Calculated properties

formula	symmetry	system	theory	total spin magnetic moment of the cell [μ_B]	maximum atom-resolved spin moment [μ_B]
Mg2GeSe4	I-42m	neutral Mg vacancy, 35-atom cell	PBEsol	1.997	0.152